Q: What does DFT (r2SCAN) give for PtPdTe$_4$ (P2$_1$/c, no. 14)?
A: The length of lattice vector a is 6.677 Å, the cell parameter along the b axis is 6.667 Å and the unit cell dimension c is 6.639 Å.

Task: estimate the DFT (PBEsol) result for wurtzite tin carbide.
Answer: length of lattice vector a 3.554 Å, unit cell dimension c 5.817 Å, ρ$_{calc}$ 6.824 g/cm³, average distance from each atom to its closest neighbor 2.176 Å and average distance from Sn to its 4 nearest neighbors 2.178 Å

Q: What does DFT (PBEsol) give for Bi substituting for Ge in Si6C5Ge (P1) (1 in 4)?
A: The length of lattice vector a is 3.118 Å, the cell parameter along the b axis is 6.543 Å, the unit cell dimension c is 7.304 Å, the average bond length at the dopant site (4 nearest neighbors) is 2.489 Å and the ΔV$_{atom}$/V$_{atom}$ is 1.298 %.

Task: estimate the DFT (LDA) result for Cd$_\text{Al}$ (site 3 of 3) in ordered Ga$_{0.25}$Al$_{0.75}$As (R3m, no. 160) (1 of 12 replaced).
Answer: length of lattice vector a 3.986 Å, unit cell dimension c 39.27 Å, average bond length at the dopant site (4 nearest neighbors) 2.555 Å and ΔV$_{atom}$/V$_{atom}$ 0.906 %

Task: estimate the DFT (PBE) result for ordered Hf$_{0.25}$Ti$_{0.75}$ (Pmmm, no. 47).
Answer: length of lattice vector a 3.008 Å, cell parameter along the b axis 4.081 Å, unit cell dimension c 6.060 Å, ρ$_{calc}$ 7.189 g/cm³, average distance from each atom to its closest neighbor 2.883 Å and minimum nearest-neighbour distance 2.813 Å

Task: estimate the DFT (LDA) result for chromium(III) telluride (Cr$_2$Te$_3$) (R$\bar{3}$, no. 148).
Answer: length of lattice vector a 6.641 Å and unit cell dimension c 17.17 Å

Task: estimate the DFT (r2SCAN) result for Nb$_2$Cd$_3$P$_4$ (P$\bar{4}$3m, no. 215).
Answer: length of lattice vector a 5.838 Å

Task: estimate the DFT (r2SCAN) result for Se$_\text{S}$ in BaNa$_2$S$_2$ (P$\bar{3}$m1, no. 164) (1 of 12 replaced).
Answer: length of lattice vector a 4.579 Å, unit cell dimension c 7.487 Å, average bond length at the dopant site (7 nearest neighbors) 3.053 Å and ΔV$_{atom}$/V$_{atom}$ 0.884 %